[GGA-PBEsol] orthorhombic Br2Cl2GeNa2 (Cmmm, #65) (remark: doubtful: the cell and its end members may not have kept one structure): energy of mixing from Na2GeBr4 and Na2GeCl4 in the Cmmm structure = -10.18 meV/atom
[revTPSS] orthorhombic BrCl3GeNa2 (Amm2, #38) (remark: doubtful: the cell and its end members may not have kept one structure): energy of mixing from Na2GeBr4 and Na2GeCl4 in the Cmmm structure = -4.489 meV/atom